First-principles data

Q: What does PBEsol on HSE06 geometries give for C on Si's site next to interstitial Cr in diamond cubic Si [Fd-3m] (charge 0, spin 2, about Cs symmetry, nucleus: Si with 4 Si at 2.35 to 2.38 Å, 5.02 Å from the atom with the most spin, mean of 2 alike)?
A: The ∫(ρ↑ − ρ↓) dV over the atom's Voronoi cell is 0.019 electrons.